HSE06 (VASP, on relaxed structures, test path: True) predicts that oxygen migration along O–Si⁴⁺–O in amorphous SiO₂ under +5.0% strain (model G, site 62, Si–O–Si angles of 130° and 134°) has an energy difference for the hop (final minus initial) of -0.559 eV and a migration energy barrier of 1.78 eV.